Relaxed structures from a DFT study of interstitial Hf in Al3Hf (I4/mmm)

They can include metastable forms and reference structures, such as a clean host or a free molecule. Learned potentials proposed many of the starting structures, and made any amorphous part.

A periodic cell (Al192Hf65), relaxed in r2SCAN:
257
Lattice="0 0 17.7123 0 15.6879 8.8561 -15.6879 0 -8.8561" pbc="T T T"
Al -13.726 0.002 -6.638
Al -11.751 0.011 -4.487
Hf -13.726 1.988 -4.421
Hf -13.726 5.881 -4.421
Al -13.726 0.198 -2.319
Al -9.761 0.029 -2.226
Al -5.881 0.001 -2.215
Al -11.701 1.995 -2.203
Al -7.825 1.969 -2.218
Al -9.771 3.942 -2.222
Al -13.726 3.978 -2.199
Al -11.748 5.91 -2.223
Al -13.726 7.847 -2.21
Hf -7.84 0.003 -0.001
Hf -3.923 0.002 -0.001
Al -9.83 1.938 -0.001
Hf -13.726 1.994 0
Al -5.881 1.962 -0.001
Al -1.959 1.961 -0.001
Hf -7.85 3.914 -0.001
Hf -3.923 3.92 -0.001
Hf -11.678 4.019 -0.001
Al -13.726 5.893 -0.001
Al -9.761 5.923 0
Al -5.88 5.881 -0.001
Hf -11.76 7.843 -0.001
Al -13.726 9.804 -0.001
Hf -15.685 11.767 -0.001
Hf -11.767 11.767 -0.001
Al -13.726 13.728 -0.001
Al -9.76 0.029 2.225
Al -5.881 0.001 2.214
Al -1.966 0.007 2.205
Al -11.701 1.995 2.202
Al -7.824 1.968 2.217
Al -3.925 1.964 2.212
Al -0.002 1.97 2.212
Al -9.771 3.942 2.221
Al -5.88 3.924 2.211
Al -1.964 3.924 2.212
Al -13.726 3.978 2.197
Al -11.748 5.91 2.222
Al -7.828 5.892 2.212
Al -3.927 5.878 2.21
Al -13.726 7.847 2.209
Al -5.881 7.839 2.212
Al -9.787 7.85 2.212
Al -11.756 9.798 2.204
Al -7.835 9.804 2.211
Al -13.726 11.764 2.21
Al -9.796 11.76 2.202
Al -15.686 13.727 2.212
Al -11.766 13.727 2.212
Al -13.726 0.197 2.318
Al -7.836 0.008 4.439
Al -3.928 0.008 4.416
Al -0.013 0.011 4.37
Hf -13.726 1.988 4.42
Hf -9.799 1.972 4.427
Hf -5.882 1.965 4.428
Hf -1.966 1.972 4.428
Al -11.754 3.935 4.434
Al -7.838 3.923 4.435
Al -3.926 3.923 4.42
Al -0.01 3.935 4.421
Hf -13.726 5.881 4.42
Hf -9.792 5.886 4.43
Hf -5.882 5.88 4.428
Hf -1.973 5.886 4.425
Al -11.756 7.836 4.418
Al -7.835 7.84 4.427
Al -3.929 7.84 4.428
Al -0.008 7.836 4.437
Hf -13.726 9.779 4.399
Hf -9.79 9.792 4.419
Hf -5.882 9.799 4.427
Hf -1.975 9.791 4.436
Al -11.751 11.748 4.365
Al -7.834 11.757 4.412
Al -3.931 11.757 4.444
Hf -9.779 13.722 4.398
Hf -5.882 13.727 4.428
Al -11.751 0.011 4.486
Hf -13.726 13.726 4.488
Al -13.726 11.51 6.524
Al -11.526 13.706 6.524
Al -13.726 0.002 6.637
Al -9.798 0.007 6.649
Al -5.883 0.001 6.641
Al -2.004 0.029 6.63
Al -11.762 1.97 6.643
Al -7.839 1.964 6.643
Al -3.94 1.969 6.638
Al -13.726 3.929 6.641
Al -9.801 3.924 6.643
Al -5.884 3.924 6.644
Al -1.993 3.942 6.634
Al -11.762 5.882 6.639
Al -7.837 5.878 6.645
Al -3.937 5.892 6.643
Al -0.016 5.91 6.633
Al -13.726 7.84 6.639
Al -9.791 7.829 6.642
Al -5.884 7.839 6.643
Al -1.977 7.85 6.643
Al -11.719 9.766 6.632
Al -7.83 9.791 6.641
Al -3.929 9.804 6.644
Al -9.764 11.713 6.63
Al -5.883 11.763 6.641
Al -7.835 13.719 6.639
Al -3.93 13.728 6.649
Al -0.063 1.996 6.653
Al -0.008 9.797 6.651
Al -1.968 11.76 6.653
Al -13.726 13.693 7.652
Hf -15.684 0 8.856
Hf -11.768 0 8.855
Hf -7.841 0.002 8.856
Hf -3.925 0.003 8.856
Al -1.935 1.938 8.855
Al -13.726 1.964 8.855
Al -9.805 1.961 8.855
Al -5.883 1.962 8.856
Hf -11.765 3.923 8.855
Hf -7.841 3.92 8.855
Hf -3.914 3.914 8.855
Hf -0.087 4.019 8.856
Al -13.726 5.88 8.856
Al -9.8 5.877 8.855
Al -5.885 5.881 8.856
Al -2.004 5.923 8.856
Hf -11.758 7.832 8.855
Hf -7.847 7.845 8.855
Hf -0.004 7.843 8.856
Hf -3.938 7.856 8.856
Al -13.726 9.771 8.856
Al -9.819 9.816 8.856
Al -5.883 9.802 8.856
Al -1.965 9.808 8.855
Hf -7.826 11.749 8.856
Hf -15.618 11.824 8.856
Hf -11.834 11.824 8.856
Hf -3.925 11.765 8.856
Al -9.756 13.691 8.856
Al -5.881 13.726 8.856
Al -1.961 13.728 8.856
Hf -15.678 15.528 8.856
Hf -11.774 15.528 8.855
Al -13.726 13.693 10.059
Al -9.798 0.007 11.062
Al -5.883 0.002 11.07
Al -2.004 0.029 11.081
Al -11.762 1.969 11.068
Al -7.839 1.964 11.068
Al -3.94 1.969 11.073
Al -0.063 1.995 11.058
Al -13.726 3.929 11.07
Al -9.801 3.924 11.068
Al -5.884 3.924 11.067
Al -1.993 3.942 11.077
Al -11.762 5.882 11.072
Al -7.837 5.878 11.066
Al -3.937 5.892 11.069
Al -0.016 5.91 11.078
Al -13.726 7.84 11.072
Al -9.791 7.829 11.069
Al -5.884 7.839 11.068
Al -1.977 7.85 11.068
Al -11.72 9.766 11.079
Al -7.83 9.791 11.071
Al -3.929 9.804 11.067
Al -0.008 9.798 11.06
Al -9.764 11.713 11.081
Al -5.883 11.763 11.071
Al -1.968 11.76 11.059
Al -7.834 13.719 11.072
Al -3.93 13.728 11.062
Al -13.726 11.51 11.187
Al -11.526 13.706 11.187
Al -0.014 11.748 13.221
Hf -13.726 13.726 13.223
Al -7.836 0.008 13.272
Al -3.928 0.008 13.295
Al -0.013 0.011 13.342
Hf -9.799 1.972 13.284
Hf -5.882 1.965 13.284
Hf -1.966 1.972 13.283
Al -11.754 3.935 13.277
Al -7.838 3.923 13.276
Al -3.926 3.923 13.291
Al -0.01 3.935 13.29
Hf -9.792 5.887 13.281
Hf -5.882 5.881 13.284
Hf -1.972 5.887 13.286
Al -11.757 7.836 13.293
Al -7.835 7.84 13.284
Al -3.929 7.84 13.283
Al -0.008 7.836 13.275
Hf -13.726 9.779 13.312
Hf -9.79 9.792 13.292
Hf -5.882 9.799 13.284
Hf -1.975 9.791 13.275
Al -11.751 11.748 13.346
Al -7.834 11.757 13.3
Al -3.931 11.757 13.267
Hf -9.779 13.722 13.313
Hf -5.882 13.727 13.284
Hf -1.985 13.722 13.254
Al -0.239 13.706 15.38
Al -1.966 0.007 15.506
Al -3.925 1.964 15.499
Al -0.002 1.97 15.499
Al -5.88 3.924 15.5
Al -1.964 3.924 15.499
Al -7.828 5.892 15.499
Al -3.927 5.878 15.501
Al -0.002 5.881 15.496
Al -5.881 7.839 15.499
Al -1.973 7.829 15.498
Al -9.787 7.85 15.499
Al -11.756 9.798 15.507
Al -7.835 9.804 15.5
Al -3.935 9.79 15.497
Al -0.045 9.766 15.488
Al -2.001 11.713 15.486
Al -13.726 11.764 15.501
Al -9.796 11.76 15.509
Al -5.882 11.763 15.497
Al -15.686 13.727 15.5
Al -11.766 13.727 15.499
Al -7.834 13.728 15.505
Al -3.93 13.719 15.495
Hf 0 3.923 17.712
Al -1.964 5.877 17.712
Hf -3.918 7.845 17.712
Hf -0.006 7.832 17.712
Hf -7.826 7.856 17.712
Al -9.799 9.808 17.711
Al -5.881 9.802 17.712
Al -1.945 9.816 17.712
Hf -3.938 11.749 17.712
Hf -7.839 11.766 17.712
Al -9.803 13.728 17.712
Al -5.883 13.726 17.712
Al -2.009 13.691 17.712
Al -0.002 5.881 19.928
Al -1.973 7.829 19.925
Al -3.935 9.79 19.927
Al -0.045 9.766 19.936
Al -2.001 11.713 19.937
Al -5.882 11.763 19.927
Al -7.834 13.728 19.918
Al -3.93 13.719 19.929
Al -0.239 13.706 20.044
Al -0.014 11.748 22.203
Hf -1.985 13.722 22.169

A periodic cell (Al192Hf65), relaxed in r2SCAN:
257
Lattice="0 0 17.7123 0 15.6879 8.8561 -15.6879 0 -8.8561" pbc="T T T"
Hf -13.815 1.961 -4.516
Hf -9.797 1.961 -4.391
Hf -12.083 1.961 -2.314
Al -7.585 1.961 -2.32
Al -9.828 4.109 -2.337
Al -15.623 1.961 -2.208
Al -13.845 4.077 -2.23
Al -11.796 5.914 -2.238
Al -13.74 7.858 -2.21
Al -9.751 1.961 -1.129
Hf -11.689 0.066 0.022
Hf -7.892 0.071 0.015
Al -5.845 1.961 0.005
Hf -11.688 3.857 0.022
Hf -7.893 3.851 0.015
Al -13.725 5.882 0.022
Al -9.79 5.899 -0.031
Al -5.894 5.866 0.001
Hf -11.768 7.844 -0.005
Al -13.729 9.803 -0.002
Al -9.801 9.801 0.001
Hf -11.765 11.756 -0.006
Al -13.746 1.961 0.144
Al -9.787 1.961 1.261
Al -3.912 1.961 2.22
Al -0.021 1.961 2.185
Al -1.968 3.933 2.213
Al -13.766 3.957 2.234
Al -5.84 3.968 2.231
Al -11.802 5.915 2.223
Al -7.791 5.923 2.226
Al -3.91 5.901 2.214
Al -9.8 7.841 2.212
Al -13.739 7.86 2.213
Al -5.87 7.86 2.215
Al -11.765 9.799 2.21
Al -7.839 9.802 2.212
Al -13.732 11.754 2.202
Al -9.8 11.753 2.202
Al -11.766 13.702 2.19
Al -13.729 15.661 2.187
Al -7.579 1.961 2.343
Al -9.783 4.175 2.336
Al -11.987 1.961 2.37
Al -11.789 15.679 4.317
Hf -9.793 1.961 4.382
Hf -1.94 1.961 4.433
Al -3.907 3.929 4.442
Al -0.033 3.969 4.396
Hf -13.74 5.894 4.434
Hf -5.866 5.898 4.44
Hf -1.976 5.907 4.426
Al -11.774 7.852 4.44
Al -7.833 7.853 4.442
Al -3.923 7.858 4.432
Hf -13.732 9.806 4.426
Hf -9.802 9.803 4.426
Hf -5.88 9.809 4.428
Hf -1.965 9.809 4.428
Al -11.768 11.75 4.401
Al -7.837 11.758 4.416
Hf -13.744 13.69 4.404
Hf -9.804 13.698 4.397
Hf -13.755 1.961 4.47
Hf -5.85 1.961 4.464
Al -11.776 3.936 4.499
Al -7.821 3.939 4.498
Hf -9.802 5.909 4.457
Al -9.828 15.501 6.519
Al -9.801 -0.001 6.647
Al -11.763 1.961 6.645
Al -7.837 1.961 6.649
Al -9.801 3.923 6.647
Al -1.952 3.927 6.639
Al -11.771 5.896 6.65
Al -3.916 5.889 6.648
Al -0.041 5.93 6.641
Al -5.879 7.85 6.647
Al -13.732 7.853 6.644
Al -9.801 7.856 6.649
Al -1.978 7.866 6.646
Al -11.767 9.809 6.638
Al -7.839 9.807 6.644
Al -3.925 9.812 6.645
Al -0.006 9.808 6.644
Al -13.74 11.752 6.646
Al -9.799 11.756 6.637
Al -5.876 11.76 6.643
Al -1.961 11.76 6.645
Al -11.796 13.697 6.618
Al -7.812 13.709 6.636
Al -3.91 13.714 6.642
Al -13.845 15.533 6.626
Al -5.84 15.643 6.639
Al -3.902 1.961 6.651
Al -13.735 3.932 6.652
Al -5.869 3.929 6.656
Al -7.833 5.891 6.654
Al -13.727 1.961 8.84
Hf -11.765 3.928 8.843
Al -13.725 5.894 8.847
Al -9.805 5.89 8.85
Al -9.79 13.712 8.825
Hf -7.845 0.002 8.86
Al -9.807 1.961 8.853
Al -5.877 1.961 8.859
Al -1.96 1.961 8.86
Hf -7.845 3.92 8.86
Hf -3.913 3.924 8.858
Hf -0.016 3.932 8.865
Al -5.881 5.882 8.857
Al -1.966 5.893 8.861
Hf -7.84 7.846 8.857
Hf -3.924 7.848 8.857
Hf -11.765 7.854 8.85
Hf -0.004 7.851 8.857
Al -13.729 9.807 8.854
Al -9.801 9.81 8.857
Al -5.881 9.805 8.856
Al -1.966 9.808 8.858
Hf -11.768 11.767 8.851
Hf -7.835 11.763 8.854
Hf -3.928 11.769 8.856
Hf -0.003 11.762 8.854
Al -13.725 13.728 8.878
Al -5.894 13.744 8.857
Al -1.959 13.72 8.854
Hf -3.908 15.68 8.859
Hf 0 15.681 8.857
Al -11.763 1.961 11.028
Al -13.729 3.95 11.044
Al -11.766 5.908 11.046
Al -7.841 1.961 11.073
Al -3.911 1.961 11.064
Al -0.024 1.961 11.094
Al -9.812 3.929 11.065
Al -5.875 3.93 11.063
Al -1.963 3.93 11.075
Al -7.837 5.891 11.062
Al -3.92 5.889 11.07
Al -0.016 5.899 11.07
Al -5.88 7.849 11.067
Al -13.731 7.857 11.057
Al -9.8 7.858 11.058
Al -1.967 7.851 11.068
Al -11.765 9.811 11.067
Al -7.839 9.809 11.069
Al -3.921 9.8 11.067
Al -0.008 9.803 11.066
Al -13.739 11.751 11.07
Al -9.8 11.769 11.068
Al -5.87 11.75 11.071
Al -1.965 11.754 11.065
Al -11.802 13.695 11.079
Al -7.791 13.688 11.082
Al -3.91 13.71 11.07
Al -0.012 13.709 11.063
Al -5.84 15.642 11.087
Al -13.766 15.653 11.091
Al -1.968 15.678 11.07
Al -9.783 15.435 11.193
Al -11.789 3.931 13.174
Al -7.826 3.941 13.245
Hf -5.853 1.961 13.258
Hf -1.965 1.961 13.289
Al -3.914 3.934 13.275
Al -0.013 3.929 13.307
Hf -13.744 5.92 13.26
Hf -9.804 5.912 13.253
Hf -5.874 5.896 13.279
Hf -1.96 5.891 13.285
Al -3.92 7.847 13.277
Al -0.004 7.85 13.293
Al -11.768 7.86 13.258
Al -7.837 7.852 13.272
Hf -13.732 9.804 13.282
Hf -9.802 9.808 13.282
Hf -5.88 9.801 13.284
Hf -1.965 9.801 13.284
Al -11.774 11.758 13.296
Al -7.833 11.758 13.299
Al -3.923 11.752 13.288
Al -0.013 11.751 13.272
Hf -13.74 13.717 13.29
Hf -9.802 13.701 13.314
Hf -5.866 13.712 13.296
Hf -1.976 13.703 13.283
Al -0.033 15.641 13.252
Al -3.907 15.681 13.299
Al -11.776 15.674 13.355
Al -7.821 15.672 13.355
Al -3.916 1.961 15.502
Al -0.011 1.961 15.508
Al -1.963 3.929 15.499
Al -5.841 3.968 15.495
Al -7.812 5.901 15.492
Al -3.91 5.896 15.498
Al -0.006 5.892 15.501
Al -9.798 7.855 15.493
Al -5.876 7.851 15.499
Al -1.962 7.85 15.501
Al -11.767 9.802 15.494
Al -7.839 9.804 15.5
Al -3.926 9.798 15.502
Al -0.006 9.802 15.5
Al -1.978 11.744 15.502
Al -13.732 11.757 15.5
Al -9.801 11.755 15.506
Al -5.878 11.761 15.503
Al -11.771 13.714 15.506
Al -7.833 13.719 15.51
Al -3.916 13.722 15.504
Al -0.042 13.681 15.498
Al -13.735 15.679 15.508
Al -5.869 15.682 15.512
Al -1.952 15.684 15.495
Al -1.958 1.961 17.703
Hf -3.908 3.93 17.715
Hf 0 3.929 17.713
Al -1.959 5.89 17.71
Hf -7.835 7.847 17.71
Hf -3.928 7.841 17.712
Hf -0.003 7.848 17.71
Al -5.881 9.806 17.712
Al -1.966 9.802 17.715
Hf -7.84 11.764 17.713
Hf -3.923 11.763 17.713
Hf -0.004 11.759 17.713
Al -13.725 13.717 17.703
Al -9.805 13.72 17.706
Al -5.88 13.729 17.714
Al -1.966 13.717 17.717
Hf -11.765 15.682 17.7
Hf -3.913 15.686 17.714
Hf -0.016 15.678 17.721
Al -0.012 5.901 19.919
Al -1.965 7.856 19.921
Al -3.921 9.81 19.924
Al -0.008 9.807 19.922
Al -5.88 11.762 19.923
Al -1.966 11.76 19.925
Al -7.837 13.72 19.918
Al -3.92 13.722 19.926
Al -0.016 13.711 19.927
Al -9.812 15.681 19.921
Al -5.875 15.681 19.919
Al -1.963 15.68 19.931
Al -0.013 7.859 22.128
Al -3.92 11.763 22.133
Al -0.004 11.76 22.149
Hf -5.874 13.715 22.135
Hf -1.96 13.719 22.141
Al -7.826 15.669 22.101
Al -3.914 15.676 22.131
Al -0.013 15.681 22.163
Al -0.006 13.719 24.358
Al -1.963 15.681 24.355

A periodic cell (Al192Hf65), relaxed in r2SCAN:
257
Lattice="0 0 17.7123 0 15.6879 8.8561 -15.6879 0 -8.8561" pbc="T T T"
Hf -13.861 1.953 -4.585
Al -11.802 0.032 -4.387
Hf -9.834 1.98 -4.369
Hf -13.781 5.832 -4.442
Al -15.289 3.93 -3.019
Al -7.745 1.971 -2.28
Al -9.81 4.201 -2.28
Al -13.627 0.016 -2.248
Hf -12.747 2.943 -2.215
Al -11.867 5.869 -2.181
Al -13.694 7.887 -2.209
Al -15.685 1.684 -2.149
Al -10.206 1.954 -1.41
Hf -15.66 3.905 -0.06
Hf -11.713 0.052 0.013
Hf -7.933 0.062 -0.007
Al -5.894 1.957 -0.032
Hf -7.919 3.867 0.004
Al -13.692 5.853 -0.041
Al -9.767 5.948 0.025
Al -5.906 5.874 -0.002
Hf -15.68 7.865 0.031
Hf -11.764 7.858 0.018
Al -13.722 9.814 0.011
Al -9.802 9.808 0.003
Hf -11.633 3.931 0.156
Al -13.699 1.982 0.34
Al -9.782 1.966 1.032
Al -0.046 1.772 2.071
Al -2.154 3.919 2.102
Al -3.948 1.926 2.205
Al -5.858 3.958 2.222
Al -7.799 5.923 2.229
Al -3.931 5.924 2.213
Al -13.732 7.856 2.222
Al -9.788 7.862 2.227
Al -5.872 7.867 2.219
Al -11.766 9.808 2.22
Al -7.834 9.813 2.221
Al -13.728 11.764 2.207
Al -9.803 11.757 2.207
Al -11.762 13.716 2.205
Al -13.715 15.632 2.168
Al -7.652 1.965 2.325
Al -13.747 3.985 2.271
Al -11.779 5.94 2.259
Al -11.898 1.948 2.395
Al -9.76 4.112 2.356
Al -0.025 3.918 3.395
Al -3.901 0.01 4.429
Hf -9.791 1.96 4.409
Hf -5.862 1.96 4.448
Hf -1.887 2.017 4.423
Hf -1.874 5.822 4.435
Hf -13.739 5.899 4.444
Hf -5.864 5.897 4.44
Al -3.89 7.829 4.434
Al -11.769 7.857 4.439
Al -7.828 7.858 4.444
Hf -13.733 9.809 4.428
Hf -9.8 9.81 4.431
Hf -5.866 9.804 4.43
Al -11.773 11.758 4.416
Al -7.835 11.761 4.414
Hf -13.73 13.715 4.409
Hf -9.815 13.708 4.397
Hf -13.748 1.96 4.469
Al -11.771 3.941 4.497
Al -7.82 3.939 4.491
Al -3.913 3.927 4.459
Hf -9.792 5.912 4.462
Al -9.76 15.407 6.545
Al -11.755 1.955 6.638
Al -7.833 1.959 6.646
Al -13.74 3.929 6.645
Al -9.79 3.923 6.643
Al -11.762 5.901 6.642
Al -13.729 7.862 6.634
Al -9.797 7.861 6.647
Al -5.876 7.851 6.647
Al -11.765 9.812 6.638
Al -7.838 9.808 6.641
Al -3.93 9.818 6.644
Al -0.006 9.807 6.643
Al -13.737 11.756 6.635
Al -9.801 11.765 6.64
Al -5.876 11.754 6.639
Al -1.969 11.764 6.643
Al -11.8 13.685 6.636
Al -7.795 13.68 6.632
Al -3.93 13.721 6.637
Al -15.667 13.751 6.632
Al -5.892 15.668 6.629
Al -3.918 1.938 6.65
Al -5.866 3.928 6.654
Al -2.061 3.913 6.707
Al -7.827 5.894 6.652
Al -3.915 5.904 6.655
Al -0.046 6.165 6.739
Al -2.011 7.893 6.651
Al -13.724 1.943 8.786
Al -9.798 1.952 8.839
Hf -11.746 3.925 8.814
Al -13.722 5.9 8.774
Al -9.797 5.894 8.84
Hf -11.759 7.859 8.848
Al -13.728 9.811 8.845
Al -13.699 13.738 8.836
Al -5.916 13.743 8.849
Al -1.979 13.715 8.839
Hf -3.943 15.675 8.843
Al -1.952 1.946 8.886
Al -5.879 1.959 8.864
Hf -7.842 3.921 8.856
Hf -3.916 3.92 8.867
Al -5.88 5.884 8.868
Al -1.956 5.891 8.912
Hf -7.84 7.848 8.858
Hf -3.926 7.849 8.865
Al -9.801 9.806 8.852
Al -5.884 9.803 8.867
Al -1.972 9.812 8.869
Hf -15.683 11.777 8.852
Hf -11.768 11.755 8.857
Hf -7.842 11.757 8.858
Hf -3.94 11.769 8.854
Hf -0.006 11.762 8.852
Al -9.81 13.701 8.883
Hf -15.67 15.67 8.887
Al -13.597 3.936 10.888
Al -11.748 1.899 11.012
Al -9.789 3.917 11.041
Al -11.764 5.932 11.029
Al -15.682 6.064 10.955
Al -5.882 -0.002 11.065
Al -7.851 1.958 11.073
Al -3.92 1.96 11.072
Al -0.018 1.967 11.098
Al -5.886 3.924 11.067
Al -1.955 3.926 11.067
Al -7.842 5.892 11.065
Al -3.924 5.886 11.074
Al -0.005 5.893 11.073
Al -5.883 7.847 11.069
Al -13.702 7.875 11.06
Al -9.8 7.857 11.067
Al -1.969 7.853 11.078
Al -11.762 9.812 11.073
Al -7.845 9.805 11.072
Al -3.927 9.805 11.071
Al -0.004 9.816 11.076
Al -13.733 11.76 11.067
Al -9.803 11.76 11.076
Al -5.886 11.754 11.072
Al -1.972 11.759 11.063
Al -11.792 13.697 11.08
Al -7.818 13.703 11.076
Al -3.935 13.706 11.064
Al -0.018 13.71 11.056
Al -13.73 15.64 11.111
Al -5.876 15.649 11.071
Al -2.008 15.649 11.054
Al -9.812 15.508 11.185
Al -11.796 3.902 12.942
Al -3.927 0 13.271
Hf -5.89 1.964 13.272
Hf -1.965 1.963 13.284
Al -7.855 3.938 13.253
Al -3.927 3.925 13.275
Al -0.009 3.932 13.3
Hf -9.825 5.902 13.252
Hf -5.885 5.89 13.279
Hf -1.967 5.886 13.285
Al -11.795 7.834 13.303
Al -7.847 7.846 13.281
Al -3.924 7.847 13.278
Al -15.685 7.871 13.256
Al -0.009 7.852 13.283
Hf -13.727 9.817 13.282
Hf -9.812 9.795 13.287
Hf -5.888 9.799 13.284
Hf -1.967 9.81 13.284
Al -11.767 11.761 13.294
Al -7.84 11.757 13.293
Al -3.932 11.754 13.287
Al -0.005 11.764 13.281
Hf -13.735 13.713 13.292
Hf -9.8 13.707 13.306
Hf -5.872 13.72 13.288
Hf -1.982 13.701 13.279
Al -0.039 15.625 13.258
Al -7.826 15.673 13.336
Al -11.772 15.672 13.365
Al -3.941 1.956 15.485
Al -0.016 1.961 15.496
Al -5.889 3.946 15.489
Al -1.973 3.925 15.493
Al -7.801 5.929 15.5
Al -3.931 5.894 15.491
Al -0.015 5.891 15.494
Al -9.828 7.821 15.508
Al -5.872 7.864 15.497
Al -1.972 7.855 15.491
Al -11.757 9.816 15.505
Al -7.85 9.8 15.496
Al -3.919 9.815 15.497
Al -0.009 9.813 15.493
Al -13.73 11.76 15.502
Al -9.798 11.759 15.502
Al -5.887 11.757 15.498
Al -1.957 11.772 15.5
Al -11.766 13.711 15.505
Al -7.835 13.717 15.505
Al -3.935 13.708 15.499
Al -2.005 15.643 15.496
Al -13.733 15.671 15.497
Al -9.792 15.681 15.502
Al -5.875 15.678 15.505
Al -1.986 1.945 17.648
Hf -3.944 3.924 17.691
Hf -0.015 3.924 17.73
Al -1.981 5.899 17.66
Hf -7.824 7.871 17.717
Hf -3.935 7.853 17.707
Hf -0.007 7.865 17.689
Al -5.875 9.818 17.708
Al -1.966 9.816 17.703
Hf -11.761 11.763 17.711
Hf -7.84 11.762 17.711
Hf -3.919 11.773 17.712
Al -13.725 13.716 17.7
Al -9.797 13.72 17.712
Al -5.883 13.725 17.718
Al -1.96 13.726 17.715
Hf -11.755 15.673 17.695
Hf -7.839 15.686 17.711
Hf -3.922 15.682 17.716
Al -1.988 7.869 19.919
Al -3.92 9.819 19.923
Al -0.004 9.812 19.919
Al -5.879 11.768 19.924
Al -1.962 11.767 19.923
Al -7.837 13.719 19.918
Al -3.923 13.725 19.926
Al -0.007 13.715 19.928
Al -9.802 15.679 19.923
Al -1.965 15.681 19.93
Hf -1.964 9.816 22.138
Al -3.922 11.769 22.128
Al -0.006 11.766 22.143
Hf -5.881 13.723 22.131
Hf -1.966 13.724 22.137
Al -7.851 15.681 22.084
Al -0.009 15.678 22.155
Al -0.009 13.711 24.349
Al -1.98 15.678 24.343
Hf -0.015 15.66 26.533
